## La3Pd4As4 [Immm]
r²SCAN results
bulk modulus B0: 101 GPa

## tantalum cobalt silicide Ta2CoSi2 [C2/m]
r²SCAN results
bulk modulus B0: 230 GPa